With HSE06 on r2SCAN geometries, we obtain for an O atom (bonded to 2 In and 2 Zn; 3.08 Å from the defect) at interstitial H (charge -1; as H on metal; nearest metals In at 1.8 Å, In at 2.9 Å, Zn at 3.3 Å, In at 3.4 Å and Zn at 3.5 Å) in a-InGaZnO4 at a low density of 5.24 g/cm³ (remark: such values missed their lab check; a learned potential made the glass; usually not the lowest form at this charge) a ¹⁷O quadrupolar coupling constant C_Q of 2.01 MHz.